According to a fit to the RPA's screening (on r²SCAN's bands), MgLi2H4 (space group Cmmm, no. 65) has a screening parameter of 1.14 Å⁻¹.
At the r²SCAN+rVV10 level, Bi3RbO4Cl2 (space group P4/mmm, no. 123) shows a static dielectric constant κ of 24.7.
According to r2SCAN, SrBrO4Cl (space group Cm, no. 8) (remark: without LO-TO splitting) has a highest optical phonon frequency at Γ of 810 cm-1.
At the r2SCAN level, BiPdBa (space group P2_13, no. 198) shows a magnetic moment of 0.00 μ_B/atom.